Calculated properties

| compound | symmetry | case | theory | result |
|---|---|---|---|---|
| CaGeO3 | Cmcm | - | DFT-HSE06 | calculated band gap 4.6 eV |
| AlB3P2Sb2 | Cmm2 | at 6 gigapascals | r2SCAN+SOC | density of states within about 0.2 eV of the Fermi level 0.023 states/eV per atom |